Simulation summary

Compound & Space group & System & Theory & Result \\
\hline
Y2NbSiN5 & P4/nmm & - & hybrid DFT (HSE06) & heat of formation -1.36 eV/atom \\
magnesium beryllium hydride Mg$_2$BeH$_6$ & P-1 & - & DFT (r2SCAN) & heat of formation -0.18 eV/atom \\
manganese cobalt rhodium germanide Mn$_4$CoRhGe$_4$ & Pmm2 & - & DFT (r2SCAN) & crystallographic density D$_x$ 7.49 g/cm³; ΔE vs. competing phases 46 meV/atom; crystal binding energy relative to isolated atoms 4.11 eV/atom; electronic density of states at the Fermi level N(E$_F$) 0.41 per eV per atom \\
yttrium chromium nitride YCrN$_2$ & R-3m & - & DFT (r2SCAN) & crystallographic density D$_x$ 6.12 g/cm³; ΔE vs. competing phases 106 meV/atom; crystal binding energy relative to isolated atoms 5.60 eV/atom \\
thallium mercury fluoride TlHgF$_3$ & Pnma & - & DD-r2SCANH with spin-orbit coupling & calculated band gap 5.06 eV \\
W$_3$Se$_4$Br$_2$Cl$_2$ & Cm & - & r2SCAN+rVV10 & average volume per atom 22.9 A^3/atom \\
intermetallic Nb$_3$W & Pm-3n & - & DFT (PBE) & bulk modulus 195 GPa \\
yttrium platinum silicide YPt$_2$Si$_2$ & P4/nmm & - & DFT (PBEsol) & average volume per atom 16.9 A^3/atom \\
Co$_3$Y$_5$C$_8$Cl$_2$ & P1 & - & DFT (PBE) & average volume per atom 15.5 A^3/atom \\
PtMgTeO$_6$ & P312 & - & r2SCAN+rVV10 & average volume per atom 12.2 A^3/atom \\
Li2PdTe2 & P-3m1 & - & r2SCAN+rVV10 & average volume per atom 21.8 A^3/atom \\
cesium copper fluoride CsCuF$_6$ & Pnnm & - & DFT (r2SCAN) & crystallographic density D$_x$ 3.80 g/cm³; crystal binding energy relative to isolated atoms 2.89 eV/atom \\
Ta$_4$ScC$_3$F & P-3m1 & - & r2SCAN+rVV10 & net spin moment 0.00 Bohr magnetons per atom \\
calcium carbide Ca$_2$C & Fm-3m & - & r2SCAN+rVV10 & average volume per atom 20.2 A^3/atom \\
barium calcium titanium oxide BaCaTiO$_4$ & I-4 & - & DFT (r2SCAN) & crystallographic density D$_x$ 3.82 g/cm³; ΔE vs. competing phases 215 meV/atom; crystal binding energy relative to isolated atoms 6.01 eV/atom \\
barium chromium telluride Ba$_3$CrTe$_5$ & P6$_3$/mcm & - & r2SCAN+rVV10 & net spin moment 0.00 Bohr magnetons per atom \\
lanthanum beryllium oxide LaBeO & Cmcm & - & vdW-DF3-opt2 & net spin moment 0.00 Bohr magnetons per atom \\
nickel gallium sulfide Ni$_2$Ga$_2$S$_5$ & P-3m1 & - & r2SCAN+rVV10 & crystallographic density D$_x$ 4.26 g/cm³; ΔE vs. competing phases 2 meV/atom; crystal binding energy relative to isolated atoms 4.16 eV/atom \\
sodium copper hafnium sulfide NaCuHfS$_3$ & Cmcm & - & DFT (r2SCAN) & relative mass loss Δm/m$_0$ for the first S removal step 3.0 % \\
HgCH3Cl & P21/m & - & hybrid DFT (HSE06) & calculated band gap 4.95 eV \\
cesium silver cadmium phosphide CsAgCdP$_4$ & I-4m2 & - & HSEsol & net spin moment 0.00 Bohr magnetons per atom \\
iron thorium telluride FeThTe$_3$ & Cmcm & - & DFT (r2SCAN) & heat of formation -0.85 eV/atom \\
Mo$_3$N$_4$S$_7$Cl$_4$ & P1 & no spin & r2SCAN+rVV10 & crystallographic density D$_x$ 2.76 g/cm³; crystal binding energy relative to isolated atoms 4.17 eV/atom \\
titanium oxide Ti$_7$O$_9$ & C2/m & - & r2SCAN+U & highest magnetic moment on any atom 1.07 μ_B; saturation magnetization 0.00 T; Fermi-level spin polarization magnitude 0.0 % \\